Calculations on S3SeTiW in R3m with r²SCAN+rVV10 yield a DOS near E_F (about ±0.2 eV) of 0.345 states/eV per atom.